DFT results

Crystal, Symmetry, Method, Remark, Enthalpy of formation [eV atom⁻¹]
Tl2CaO2, "R-3m, #166", r2SCAN+rVV10, -, -1.77
NbWMo, P3m1, SevenNet-l3i5 (machine-learned potential), -, -0.11
Ag2ZnGeS3Te, Cm, WC, doubtful: it includes the strain energy of another functional's geometry, -0.28
Ti2CN4, "P-3m1, #164", RPA@r2SCAN, -, -0.79